Computed values

r2SCAN, with independent particles gives rhombohedral Ca-Mn-Ir compound Ca$_{2}$MnIr$_{3}$ [R$\bar{3}$m] a thin-film extinction coefficient (k) at λ = 248 nm of 2.05 and an optical constant n of the film at a wavelength of 248 nm of 1.50.
r2SCAN, with independent particles gives VPd12 [Im-3] a thin-film extinction coefficient (k) at λ = 248 nm of 2.23 and an optical constant n of the film at a wavelength of 248 nm of 1.25.
r2SCAN, with independent particles predicts that hexagonal close-packed palladium has a thin-film extinction coefficient (k) at λ = 248 nm of 2.13 and an optical constant n of the film at a wavelength of 248 nm of 1.26.
r2SCAN, with independent particles gives cubic ordered Hf$_{0.75}$Zr$_{0.25}$C [Pm$\bar{3}$m] a thin-film extinction coefficient (k) at λ = 248 nm of 1.75 and an optical constant n of the film at a wavelength of 248 nm of 2.55.